DFT results

According to DFT (r2SCAN), orthorhombic Sr₂InBi₅ (Cmmm, No. 65) ([100]–[010] shear strain: +4.5%) has an avg. NN distance rNN of 3.448 angstrom, a shortest Sr–neighbor distance in the first coordination shell of 3.456 angstrom and a longest Sr–X distance (X = first-shell neighbor) of 3.685 angstrom.